Ca4PS2Cl (I4/mmm); r2SCAN; electron mass m* in the basal (ab) plane 0.38 m_e; electron m* (∥ c) 0.61 m_e
FrTlSb (C2/m); r²SCAN+rVV10; electron effective mass 0.35 m_e